Computed values

Mo(110)/m-HfO2(010)/Mo(110) MIM structure with 5.6 added oxygen atoms per nm², Hf atom (bonded to 7 O at 1.97 to 2.34 Å; bonded to the added O; 2.8 Å into the monoclinic HfO2(010) from the electrode's outer plane) at interstitial O (3.8 Å into the monoclinic HfO2(010) from the electrode's outer plane) in a stack
functional: r2SCAN ΔSCF
remark: atoms' shifts narrowly missed their lab check; one small model of the interface; includes a wider rearrangement of the stack; atoms move off their sites; a final state screened by an electron from the metal, up to 1 eV under the poorly screened one; the shift's zero is unsure by a few tenths of an eV; the frozen core made Hf's shifts 21% too large in test molecules
Hf 4f CLS vs. the average BE 3–5.5 Å from the metal in defect-free m-HfO2(010): -0.37 eV

amorphous HfO2 on amorphous InGaZnO4, Hf atom (bonded to 6 O at 2.00 to 2.37 Å; 2.3 Å from the defect's centre; 3.6 Å into the amorphous HfO2 from the interface) at an O vacancy with added 2 H (charge +4; 5.3 Å into the amorphous HfO2 from the interface) in a stack
functional: r2SCAN ΔSCF on HSE06 geometries
remark: atoms' shifts narrowly missed their lab check; one small model of the interface; includes a wider rearrangement of the stack; the passivant doesn't stay bonded at the defect; the frozen core made Hf's shifts 21% too large in test molecules
Hf 4f BE shift vs. the same atom without the defect: 0.37 eV

HfZrO4 [Pc], defect pair of a hydrogen interstitial defect and strontium incorporated on the hafnium sublattice, polar orthorhombic phase, Hf and Zr in alternate (001) planes, charge -3, atom: Hf with 1 H at 2.06 Å and 7 O at 2.10 to 2.35 Å, 2.1 Å from the defect
functional: r2SCAN ΔSCF
remark: such values missed their lab check, which had only other elements; the frozen core may make Hf's shifts 10 to 20% too large
Hf 4f core-level shift relative to the perfect crystal: -0.50 eV
initial-state Hf 4f binding-energy shift with respect to the pristine crystal: -0.37 eV
final-state term of the Hf 4f CLS (referenced to the defect-free bulk): -0.13 eV

amorphous HfO2 on an amorphous Al2O3 substrate, Hf atom (bonded to 6 O at 2.02 to 2.41 Å; 2.2 Å from the defect's centre; 3.6 Å into the amorphous HfO2 from the interface) at an O vacancy (charge 0; 5.1 Å into the amorphous HfO2 from the interface) in a stack
functional: PBEsol ΔSCF on HSE06 geometries
remark: atoms' shifts narrowly missed their lab check; one small model of the interface; the frozen core made Hf's shifts 21% too large in test molecules
hafnium 4f binding energy minus its average over the interior of the amorphous HfO2 lacking the defect: -0.37 eV
Hf 4f initial-state shift with respect to the average binding energy in the interior of the amorphous HfO2 without the defect: -0.04 eV
final-state shift ΔE_FS(Hf 4f) vs. the mean line inside a-HfO2 without the defect: -0.33 eV

layer of (100)-oriented o-Hf0.5Zr0.5O2 with an amorphous SiO2 underlayer, Hf atom (bonded to 7 O at 2.07 to 2.25 Å; 5.8 Å from the defect's centre; 3.7 Å into the orthorhombic Hf0.5Zr0.5O2 from the interface) at interstitial H (charge +1; 3.9 Å into the orthorhombic Hf0.5Zr0.5O2 from the interface) in a stack
functional: PBEsol ΔSCF on HSE06 geometries
remark: atoms' shifts narrowly missed their lab check; one small model of the interface; the alloy is an ordered stand-in; the frozen core made Hf's shifts 21% too large in test molecules
Hf 4f BE shift vs. the same atom without the defect: 0.10 eV
initial-state component of the Hf 4f CLS vs. the same atom in the defect-free cell: 0.11 eV
Hf 4f chemical shift due to final-state effects, relative to the same atom in the defect-free system: -0.01 eV

m-HfO2(001) on a-SiO2, Hf atom (bonded to 6 O at 2.01 to 2.23 Å; 2.2 Å from the defect's centre; 4.0 Å into the monoclinic HfO2 from the interface) at an O vacancy (charge 0; 2.5 Å into the monoclinic HfO2 from the interface) in a stack
functional: r2SCAN ΔSCF on HSE06 geometries
remark: atoms' shifts narrowly missed their lab check; one small model of the interface; the frozen core made Hf's shifts 21% too large in test molecules
Hf 4f BE shift vs. the same atom without the defect: -0.62 eV

m-phase HfO2(010) film between TiN(001) contacts with 3.7 added oxygen atoms per square nanometer, Hf atom (bonded to 7 O at 2.15 to 2.28 Å and 1 N at 2.19 Å; bonded to the added N; 3.1 Å into the monoclinic HfO2(010) from the electrode's outer plane) at N on O's site (2.1 Å into the monoclinic HfO2(010) from the electrode's outer plane) in a stack
functional: LAK ΔSCF on r2SCAN geometries
remark: atoms' shifts narrowly missed their lab check; one small model of the interface; the shift's zero is unsure by a few tenths of an eV; the frozen core made Hf's shifts 21% too large in test molecules
Hf 4f CLS vs. the average BE 3–5.5 Å from the metal in defect-free m-HfO2(010): 0.05 eV

a-HfO2 on monolayer WS2, Hf atom (bonded to 5 O at 1.97 to 2.11 Å; 3.2 Å from the defect's centre; 2.1 Å into the amorphous HfO2 from the interface) at an O dangling bond (backed by one Hf) (charge +1; 2.5 Å into the amorphous HfO2 from the interface) in a stack
functional: r2SCAN ΔSCF on HSE06+D3(BJ) geometries
remark: atoms' shifts narrowly missed their lab check; one small model of the interface; atoms move off their sites; the frozen core made Hf's shifts 21% too large in test molecules
Hf 4f BE shift vs. the same atom without the defect: 0.07 eV

amorphous HfO2 on amorphous InGa3Zn2O8, Hf atom (bonded to 6 O at 1.98 to 2.22 Å; 2.0 Å from the defect's centre; at the interface) at an O vacancy with added 2 H (charge +4; 1.0 Å into the amorphous HfO2 from the interface) in a stack
functional: HSE06 ΔSCF
remark: atoms' shifts narrowly missed their lab check; one small model of the interface; includes a wider rearrangement of the stack; the passivant doesn't stay bonded at the defect; the frozen core made Hf's shifts 21% too large in test molecules
hafnium 4f binding energy minus its average over the interior of the amorphous HfO2 lacking the defect: 0.57 eV

a-HfO2 on monolayer WSe2, Hf atom (bonded to 6 O at 1.97 to 2.48 Å; 4.8 Å from the defect's centre; 3.5 Å into the amorphous HfO2 from the interface) at an O vacancy with added H (charge +3; 0.9 Å into the amorphous HfO2 from the interface) in a stack
functional: PBEsol ΔSCF on HSE06+D3(BJ) geometries
remark: atoms' shifts narrowly missed their lab check; one small model of the interface; includes a wider rearrangement of the stack; an unsure alignment; atoms move off their sites; the passivant doesn't stay bonded at the defect; a final state kept from drawing electrons into an empty level; the frozen core made Hf's shifts 21% too large in test molecules
hafnium 4f binding energy minus its average over the interior of the amorphous HfO2 lacking the defect: 0.45 eV
Hf 4f initial-state shift with respect to the average binding energy in the interior of the amorphous HfO2 without the defect: 0.46 eV
final-state shift ΔE_FS(Hf 4f) vs. the mean line inside a-HfO2 without the defect: -0.01 eV

alpha-Al2O3, defect pair of hafnium incorporated on the aluminum sublattice and carbon incorporated on the oxygen sublattice, charge -1, atom: Hf with 1 C at 1.97 Å and 5 O at 1.99 to 2.18 Å, part of the defect
functional: r2SCAN ΔSCF
remark: such values missed their lab check, which had only other elements; the frozen core may make Hf's shifts 10 to 20% too large
Hf 4f core-level shift with respect to Hf_Al in the +1 charge state: -2.98 eV
initial-state contribution to the Hf 4f core-level shift relative to substitutional Hf on the Al site in charge state +1: -2.67 eV
final-state contribution to the Hf 4f core-level shift relative to Hf on the Al site in charge state +1: -0.31 eV

HfO2/SiO2 on Si(001), Hf atom (bonded to 7 O at 1.95 to 2.48 Å; 2.5 Å from the defect's centre; 4.7 Å into the amorphous HfO2 from the SiO2/HfO2 interface nearest the channel's upper face) at an O vacancy (charge +2; 4.5 Å into the amorphous HfO2 from the SiO2/HfO2 interface nearest the channel's upper face) in a stack
functional: HSE06 ΔSCF
remark: atoms' shifts narrowly missed their lab check; one small model of the interface; includes a wider rearrangement of the stack; without the defect, a final state kept from drawing electrons into an empty level; a final state kept from drawing electrons into an empty level; the frozen core made Hf's shifts 21% too large in test molecules
Hf 4f BE shift vs. the same atom without the defect: -0.25 eV

metal–insulator–metal stack of o-Hf0.5Zr0.5O2 with W(001) as both electrodes, Hf atom (bonded to 1 H at 2.04 Å and 6 O at 2.06 to 2.26 Å; bonded to the added H; 2.9 Å into the orthorhombic Hf0.5Zr0.5O2 from the electrode's outer plane that the polarization points towards) at interstitial H (1.4 Å outside the electrode's outer plane that the polarization points towards) in a stack
functional: LAK ΔSCF on r2SCAN geometries
remark: atoms' shifts narrowly missed their lab check; one small model of the interface; without the defect, a final state screened by an electron from the metal, up to 1 eV under the poorly screened one; a final state screened by an electron from the metal, up to 1 eV under the poorly screened one; the frozen core made Hf's shifts 21% too large in test molecules
Hf 4f BE shift vs. the same atom without the defect: 0.17 eV

cubic Y2O3 [Ia-3], Al on Y's site next to Hf on Y's site, charge -1, on the Y site with 6 O at 2.25 to 2.33 Å and the Y site with 6 O at 2.28 Å, atom: Hf with 6 O at 1.97 to 2.21 Å, part of the defect
functional: HSE06 ΔSCF on r2SCAN geometries
remark: such values missed their lab check, which had only other elements; the frozen core may make Hf's shifts 10 to 20% too large
Hf 4f core-level shift with respect to Hf_Y in the +1 charge state: -1.09 eV

hexagonal La2O3 [P-3m1], Hf on La's site next to Y on La's site, charge +1, on the O site with 4 La at 2.37 to 2.45 Å, atom: Hf with 6 O at 2.10 to 2.17 Å, part of the defect
functional: PBEsol ΔSCF on r2SCAN geometries
remark: such values missed their lab check, which had only other elements; the frozen core may make Hf's shifts 10 to 20% too large
Hf 4f core-level shift with respect to Hf_La in the +1 charge state: -0.03 eV